Computed values

CaMgO6 (space group #5) by HSE06 → CaO3–MgO3 mixing energy (Aea2 endmembers as reference) -11.11 meV per atom